First-principles data

A phosphorus dopant on a carbon site (site 1 of 2) in Nb4GaC3 (P63/mmc, no. 194) (16.7% P-doped) was studied in LDA+SOC, where its electronic density of states near the Fermi level (within about 0.4 eV) equals 0.399 states/eV per atom. Ta17RuC9 (R3m, no. 160) was studied in HSEsol, where its electronic density of states near the Fermi level (within about 0.4 eV) equals 0.247 states/eV per atom.